Simulation summary

The (0001) surface of Hf8N9 (R-3m) was studied in DFT-r2SCAN, where its E_surf equals 0.25 J m-2. Within DFT-r2SCAN, the (201) surface of beta1-PdZn is found to have an E_surf of 1.56 J m-2. Within r2SCAN+rVV10, the (0001) surface of Ba3Al2Si2H4 (R-3m) is found to have an E_surf of 0.43 J m-2. The (001) surface of NaLaRuSi (P4/nmm) was studied in r2SCAN+rVV10, where its E_surf equals 0.38 J m-2.